{"compound": "NH₂/NH-terminated a-Si₃N₄ (4.3 NH₂ nm⁻², 4.3 NH nm⁻²)", "system": "etch step (*N)2(*NH)Si(NH2) + HF(g) + HF(g) → (*N)2SiF(NH2)···*NH2 + HF(g) (HF adding across the Si-N back bond (to *NH), with a second HF as the proton's relay), the Si atom with initial neighbours N 1.71 Å, N 1.71 Å, N 1.81 Å, N 1.85 Å, 1.16 nm² slab cell", "method": "RPBE//r2SCAN+rVV10", "remark": "r2SCAN+rVV10 missed its lab check on barriers; a higher saddle may lie on the way; its edge-sharing tetrahedra may be unusually reactive; one patch of a glass that a learned potential made; one site of one small amorphous model; other bonds change too; the saddle covers only a later part of the step; the saddle covers only part of the step; the surface is metastable, as it has a lower form", "E(TS) − E(adsorbed products) [eV]": 2.72}
{"compound": "bare Ge(100), with buckled dimers (p(2×2))", "system": "reaction MoO2Cl2 → MoO2Cl* + Cl* (dissociative adsorption), 1.28 nm² cell", "method": "HSE06-D3(BJ)//r2SCAN+rVV10", "remark": "r2SCAN+rVV10 missed its lab check on barriers; its electronic state is in doubt", "ΔE‡_rev [eV]": 0.68}